With r2SCAN meta-GGA, we obtain for a neutral cobalt-on-manganese antisite in cubic MnCo<sub>7</sub> (space group Fm-3m) (32-atom supercell, Co-rich conditions) (remark: doubtful) a formation energy of -0.41 eV.

With rSCAN, we obtain for a neutral silver-on-magnesium antisite in orthorhombic KMgAgSe<sub>2</sub> (space group Cmme) (30-atom cell, chemical potentials of the pure elements) (remark: doubtful: it includes the strain energy of another functional's geometry) a formation energy of 3.17 eV.

Calculations on a neutral palladium vacancy (9-fold site) in trigonal YScPd (space group P31m) (27-atom cell, chemical potentials of the pure elements) with HSE06 hybrid DFT (remark: doubtful: it includes the strain energy of another functional's geometry) yield a formation energy of 3.68 eV.

With DFT (PBEsol), we obtain for a neutral zirconium vacancy (6-fold site) in trigonal Hf<sub>2</sub>Zr<sub>3</sub>N<sub>4</sub> (space group P-3m1) (36-atom cell, chemical potentials of the pure elements) a formation energy of 2.76 eV.

With optB86b-vdW, we obtain for a neutral lead vacancy (site 6 of 6) in monoclinic Pb<sub>3</sub>SnS<sub>3</sub>Se (space group Cm) (48-atom cell, chemical potentials of the pure elements) (remark: doubtful: it includes the strain energy of another functional's geometry) a formation energy of 1.79 eV.

Calculations on a neutral scandium vacancy in cubic ScTaAl<sub>4</sub> (space group F-43m) (24-atom cell, chemical potentials of the pure elements) with HSE06 hybrid DFT (remark: doubtful: it includes the strain energy of another functional's geometry) yield a formation energy of 3.86 eV.

Calculations on a neutral phosphorus-on-arsenic antisite (site 2 of 3) in orthorhombic Nb<sub>3</sub>As<sub>2</sub>P (space group Imm2) (36-atom cell, chemical potentials of the pure elements) with DFT (PBEsol) yield a formation energy of -0.61 eV.

With DFT (PBEsol), we obtain for a neutral lanthanum-on-cobalt antisite in rhombohedral La<sub>2</sub>Ru<sub>3</sub>Co (space group R-3m) (24-atom cell, chemical potentials of the pure elements) a formation energy of 1.05 eV.

With HSE06 hybrid DFT, we obtain for a neutral gallium vacancy (12-fold site) in triclinic CaPdGa<sub>11</sub> (space group P-1) (26-atom cell, chemical potentials of the pure elements) (remark: doubtful: it includes the strain energy of another functional's geometry) a formation energy of -0.02 eV.

Calculations on a neutral tungsten-on-niobium antisite in tetragonal NbWO<sub>4</sub> (space group I4<sub>1</sub>md) (36-atom cell, chemical potentials of the pure elements) with PET-OMAD-S (machine-learned potential) yield a formation energy of 1.97 eV.

Calculations on a neutral Pd vacancy (next to 2 Nb, 8 Pd and 2 Sn) in NbPd6Sn (space group P4/mmm) (32-atom cell, from the pure elements) with DFT (PBEsol) yield a formation energy of 1.91 eV.

With DFT (PBEsol), we obtain for a neutral helium interstitial defect in cubic Cu<sub>6</sub>MoO<sub>8</sub> (space group Pm-3) (30-atom cell, chemical potentials of the pure elements) (remark: doubtful) a formation energy of 0.23 eV.

With HSE06 hybrid DFT, we obtain for a neutral boron vacancy in cubic Pd<sub>6</sub>Ag<sub>2</sub>B (space group Fm-3m) (36-atom cell, chemical potentials of the pure elements) (remark: doubtful: it includes the strain energy of another functional's geometry) a formation energy of 2.08 eV.

Calculations on a neutral bismuth vacancy (next to 6 Cu) in trigonal AuCu<sub>5</sub>Sn<sub>4</sub>Bi<sub>2</sub> (space group P3m1) (36-atom cell, chemical potentials of the pure elements) with HSE06 hybrid DFT (remark: doubtful: it includes the strain energy of another functional's geometry) yield a formation energy of 1.33 eV.

With DFT (PBEsol), we obtain for a neutral magnesium-on-zinc antisite (site 2 of 2) in rhombohedral ordered Mg<sub>0.2</sub>Hg<sub>0.4</sub>Zn<sub>0.4</sub>S (space group R3m) (30-atom cell, chemical potentials of the pure elements) a formation energy of -1.29 eV.

With optB86b-vdW, we obtain for a neutral tantalum vacancy in hexagonal TaMo<sub>2</sub>CN<sub>2</sub> (space group P-6m2) (24-atom cell, chemical potentials of the pure elements) (remark: doubtful: it includes the strain energy of another functional's geometry) a formation energy of 2.73 eV.